Calculated properties

compound & symmetry & measured & method & result \\
\hline
rhombohedral K$_4$HfTi$_3$S$_8$ & R$\bar{3}$m & - & PET-MAD-S 1.6 (machine-learned potential) & G$_{VRH}$ 34.82 GPa; VRH Young's modulus 87.50 GPa; elastic tensor component C$_{11}$ 113.2 GPa; elastic tensor component C$_{12}$ 36.12 GPa; elastic tensor component C$_{13}$ 32.13 GPa; elastic tensor component C$_{33}$ 111.7 GPa \\
tetragonal BaAuAgGe$_2$ & I$\bar{4}$m2 & - & PET-MAD-S 1.6 (machine-learned potential) & G$_{VRH}$ 32.73 GPa; VRH Young's modulus 84.45 GPa; elastic tensor component C$_{11}$ 109.3 GPa; elastic tensor component C$_{12}$ 33.44 GPa; elastic tensor component C$_{13}$ 54.16 GPa; elastic tensor component C$_{33}$ 103.4 GPa \\
Hf4Pd2AgAu5 & I4mm & - & MACE-MPA-0 (machine-learned potential) & G$_{VRH}$ 42.36 GPa; VRH Young's modulus 117.0 GPa; highest phonon frequency at q = 0 for the cell used in the calculation 170.8 1/cm; Hf$_2$PdAu$_3$–Hf$_2$PdAg$_3$ mixing energy (P4mm endmembers as reference) -6.566 meV atom⁻¹; VRH Poisson's ratio 0.381; longitudinal wave speed c$_L$ in a polycrystal 3.791 km s⁻¹ \\
YCsSe2 & R-3m & - & PBEsol & G$_{VRH}$ 23.19 GPa; VRH Young's modulus 57.97 GPa; elastic tensor component C$_{11}$ 69.08 GPa; elastic tensor component C$_{12}$ 19.46 GPa; elastic tensor component C$_{13}$ 23.56 GPa; elastic tensor component C$_{33}$ 77.18 GPa \\
monoclinic Pb$_3$Sn$_3$SeTe$_5$ & P2/m & - & MACE-MPA-0 (machine-learned potential) & G$_{VRH}$ 20.59 GPa; VRH Young's modulus 52.42 GPa; VRH Poisson's ratio 0.273; longitudinal wave speed c$_L$ in a polycrystal 3.058 km s⁻¹; polycrystalline transverse sound velocity 1.709 km s⁻¹; elastic Debye temperature θ$_D$ 176.1 K \\
tetragonal PdNiCu & I4mm & - & EAM (force field) & G$_{VRH}$ 43.27 GPa; VRH Young's modulus 117.0 GPa; elastic tensor component C$_{11}$ 200.4 GPa; elastic tensor component C$_{12}$ 75.90 GPa; elastic tensor component C$_{13}$ 119.6 GPa; elastic tensor component C$_{33}$ 157.5 GPa \\
rhombohedral HgGa$_4$As$_4$S & R3m & - & PBEsol & G$_{VRH}$ 36.99 GPa; VRH Young's modulus 93.78 GPa; elastic tensor component C$_{11}$ 120.4 GPa; elastic tensor component C$_{12}$ 40.01 GPa; elastic tensor component C$_{13}$ 36.40 GPa \\
monoclinic IrNi$_7$GeSi$_7$ & Pm & - & MACE-MPA-0 (machine-learned potential) & G$_{VRH}$ 70.33 GPa; VRH Young's modulus 184.3 GPa; VRH Poisson's ratio 0.310 \\
Sr5AgZn4 & P4/mmm & - & PET-OMAD-S (machine-learned potential) & G$_{VRH}$ 20.01 GPa; VRH Young's modulus 48.90 GPa; elastic tensor component C$_{11}$ 52.00 GPa; elastic tensor component C$_{12}$ 17.82 GPa; elastic tensor component C$_{13}$ 18.20 GPa; elastic tensor component C$_{33}$ 51.36 GPa \\
orthorhombic BaPdS$_2$ & Cmcm & - & PET-OMat-S+D3(BJ) (machine-learned potential) & G$_{VRH}$ 21.52 GPa; VRH Young's modulus 55.89 GPa; VRH Poisson's ratio 0.298; longitudinal wave speed c$_L$ in a polycrystal 3.838 km s⁻¹; polycrystalline transverse sound velocity 2.057 km s⁻¹; elastic Debye temperature θ$_D$ 233.5 K \\
hexagonal Fe$_6$GeGa & P$\bar{6}$m2 & - & SevenNet-0 (machine-learned potential) & G$_{VRH}$ 38.22 GPa; VRH Young's modulus 102.9 GPa; highest phonon frequency at q = 0 for the cell used in the calculation 236.6 1/cm; VRH Poisson's ratio 0.346; longitudinal wave speed c$_L$ in a polycrystal 4.445 km s⁻¹; polycrystalline transverse sound velocity 2.156 km s⁻¹ \\
hexagonal Zr$_3$Ti$_3$GaSb$_2$ & P$\bar{6}$2m & - & SevenNet-0 (machine-learned potential) & G$_{VRH}$ 23.77 GPa; VRH Young's modulus 66.39 GPa; elastic tensor component C$_{11}$ 143.0 GPa; elastic tensor component C$_{12}$ 87.08 GPa; elastic tensor component C$_{13}$ 95.88 GPa; elastic tensor component C$_{33}$ 121.5 GPa \\
rock-salt CdS & - & CdS (P63mc): shear modulus 15 GPa, Young's modulus 45 GPa; CdS (hexagonal, P63mc): Poisson's ratio 0.38 (293 K, polycrystal average from single-crystal data) & PBEsol & G$_{VRH}$ 38.47 GPa; VRH Young's modulus 100.2 GPa; elastic tensor component C$_{11}$ 144.0 GPa; elastic tensor component C$_{12}$ 54.32 GPa; elastic tensor component C$_{44}$ 34.71 GPa; VRH Poisson's ratio 0.302 \\
TaMo5W3 & Imm2 & - & SevenNet-0 (machine-learned potential) & G$_{VRH}$ 28.04 GPa; VRH Young's modulus 81.18 GPa; highest phonon frequency at q = 0 for the cell used in the calculation 189.6 1/cm; TaW$_8$–TaMo$_8$ mixing energy (I4/mmm endmembers as reference) -15.04 meV atom⁻¹; VRH Poisson's ratio 0.447; longitudinal wave speed c$_L$ in a polycrystal 4.629 km s⁻¹ \\
hexagonal Ca$_2$RhIn$_3$ & P6$_3$/mmc & - & PET-OMat-S (machine-learned potential) & G$_{VRH}$ 28.72 GPa; VRH Young's modulus 73.29 GPa; elastic tensor component C$_{11}$ 82.49 GPa; elastic tensor component C$_{12}$ 39.28 GPa; elastic tensor component C$_{13}$ 36.36 GPa; elastic tensor component C$_{33}$ 103.7 GPa \\
CdSnAsSb & R3m & - & PET-OMat-S (machine-learned potential) & G$_{VRH}$ 14.60 GPa; VRH Young's modulus 38.71 GPa; elastic tensor component C$_{11}$ 70.40 GPa; elastic tensor component C$_{12}$ 32.35 GPa; elastic tensor component C$_{13}$ 17.83 GPa; elastic tensor component C$_{33}$ 59.73 GPa \\
tetragonal MgPt$_4$Pd$_4$ & I4/mmm & - & MACE-MPA-0 (machine-learned potential) & G$_{VRH}$ 61.82 GPa; VRH Young's modulus 166.1 GPa; elastic tensor component C$_{11}$ 265.1 GPa; elastic tensor component C$_{12}$ 107.6 GPa; elastic tensor component C$_{13}$ 156.0 GPa; elastic tensor component C$_{33}$ 221.7 GPa \\
tetragonal Cs$_2$KInBr$_4$ & I4/mmm & - & PET-OMAD-S (machine-learned potential) & G$_{VRH}$ 5.81 GPa; VRH Young's modulus 15.38 GPa; elastic tensor component C$_{11}$ 34.19 GPa; elastic tensor component C$_{12}$ 4.76 GPa; elastic tensor component C$_{13}$ 4.73 GPa; elastic tensor component C$_{33}$ 33.80 GPa \\
monoclinic Ga$_3$AlSeTe$_5$ & Cm & - & PET-OMAD-S (machine-learned potential) & G$_{VRH}$ 18.14 GPa; VRH Young's modulus 43.98 GPa; VRH Poisson's ratio 0.212; longitudinal wave speed c$_L$ in a polycrystal 3.053 km s⁻¹; polycrystalline transverse sound velocity 1.845 km s⁻¹; elastic Debye temperature θ$_D$ 196.1 K \\
Sc4MoAl3 & I4/mmm & - & PET-MAD-S 1.6 (machine-learned potential) & G$_{VRH}$ 53.34 GPa; VRH Young's modulus 132.9 GPa; elastic tensor component C$_{11}$ 173.7 GPa; elastic tensor component C$_{12}$ 17.64 GPa; elastic tensor component C$_{13}$ 67.51 GPa; elastic tensor component C$_{33}$ 132.8 GPa \\
monoclinic Al$_2$InGa$_5$As$_7$Sb & Pm & - & MACE-MPA-0+D3(BJ) (machine-learned potential) & G$_{VRH}$ 29.37 GPa; VRH Young's modulus 76.99 GPa; highest phonon frequency at q = 0 for the cell used in the calculation 356.6 1/cm; In$_3$Ga$_5$As$_7$Sb–Al$_3$Ga$_5$As$_7$Sb mixing energy (Pm endmembers as reference) 4.223 meV atom⁻¹; VRH Poisson's ratio 0.311; H$_V$ (empirical estimate) 4.435 GPa \\
FeCo3Pd2 & P3m1 & - & PET-OMat-S (machine-learned potential) & G$_{VRH}$ 59.91 GPa; VRH Young's modulus 158.6 GPa; elastic tensor component C$_{11}$ 237.8 GPa; elastic tensor component C$_{12}$ 111.4 GPa; elastic tensor component C$_{13}$ 91.66 GPa; elastic tensor component C$_{33}$ 281.5 GPa \\
trigonal Ta$_5$Nb$_5$C$_2$N$_3$ & P3m1 & - & SevenNet-l3i5 (machine-learned potential) & G$_{VRH}$ 87.52 GPa; VRH Young's modulus 234.7 GPa; elastic tensor component C$_{11}$ 355.1 GPa; elastic tensor component C$_{12}$ 148.1 GPa; elastic tensor component C$_{13}$ 201.4 GPa; elastic tensor component C$_{33}$ 422.8 GPa \\
monoclinic Co$_2$Ni$_3$Al$_2$ & C2/m & - & PET-OMat-S (machine-learned potential) & G$_{VRH}$ 72.44 GPa; VRH Young's modulus 190.5 GPa; VRH Poisson's ratio 0.315; longitudinal wave speed c$_L$ in a polycrystal 6.100 km s⁻¹; polycrystalline transverse sound velocity 3.171 km s⁻¹; elastic Debye temperature θ$_D$ 468.7 K \\
rhombohedral Sr$_2$CaIn$_4$O$_9$ & R32 & - & SevenNet-0+D3(BJ) (machine-learned potential) & G$_{VRH}$ 42.64 GPa; VRH Young's modulus 114.7 GPa; elastic tensor component C$_{11}$ 200.7 GPa; elastic tensor component C$_{12}$ 109.0 GPa; elastic tensor component C$_{13}$ 69.85 GPa; elastic tensor component C$_{33}$ 212.2 GPa \\
orthorhombic Ga$_2$AlAsSb$_2$ & C222 & - & PBEsol & G$_{VRH}$ 33.41 GPa; VRH Young's modulus 83.96 GPa; VRH Poisson's ratio 0.257; H$_V$ (empirical estimate) 5.044 GPa \\
rhombohedral Cs$_3$Ag$_3$As$_2$ & R$\bar{3}$m & - & PET-OMat-S+D3(BJ) (machine-learned potential) & G$_{VRH}$ 4.77 GPa; VRH Young's modulus 13.21 GPa; elastic tensor component C$_{11}$ 28.03 GPa; elastic tensor component C$_{12}$ 9.69 GPa; elastic tensor component C$_{13}$ 16.35 GPa; elastic tensor component C$_{33}$ 34.92 GPa \\
orthorhombic CdGaNO & Pca2$_1$ & - & SevenNet-l3i5 (machine-learned potential) & G$_{VRH}$ 47.43 GPa; VRH Young's modulus 127.1 GPa; VRH Poisson's ratio 0.340; longitudinal wave speed c$_L$ in a polycrystal 5.560 km s⁻¹; polycrystalline transverse sound velocity 2.741 km s⁻¹; elastic Debye temperature θ$_D$ 380.6 K \\
rhombohedral MgCdZn$_2$Te$_4$ & R3m & - & PET-OMat-S (machine-learned potential) & G$_{VRH}$ 15.51 GPa; VRH Young's modulus 40.82 GPa; elastic tensor component C$_{11}$ 59.88 GPa; elastic tensor component C$_{12}$ 25.94 GPa; elastic tensor component C$_{13}$ 22.73 GPa; elastic tensor component C$_{33}$ 70.56 GPa \\
rhombohedral YLuO$_3$ & R$\bar{3}$ & - & PBEsol & G$_{VRH}$ 68.09 GPa; VRH Young's modulus 178.0 GPa; elastic tensor component C$_{11}$ 278.3 GPa; elastic tensor component C$_{12}$ 139.6 GPa; elastic tensor component C$_{13}$ 99.55 GPa \\
orthorhombic Zr$_2$PdPtGe$_2$ & Pmc2$_1$ & - & MACE-MPA-0 (machine-learned potential) & G$_{VRH}$ 77.93 GPa; VRH Young's modulus 201.5 GPa; highest phonon frequency at q = 0 for the cell used in the calculation 232.2 1/cm; ZrPtGe–ZrPdGe mixing energy (Pnma endmembers as reference) -4.462 meV atom⁻¹; VRH Poisson's ratio 0.293; longitudinal wave speed c$_L$ in a polycrystal 5.150 km s⁻¹ \\
Mg2AgAlSe4 & I-42m & - & PBEsol & G$_{VRH}$ 16.21 GPa; VRH Young's modulus 44.21 GPa; elastic tensor component C$_{11}$ 68.29 GPa; elastic tensor component C$_{12}$ 48.36 GPa; elastic tensor component C$_{13}$ 47.10 GPa \\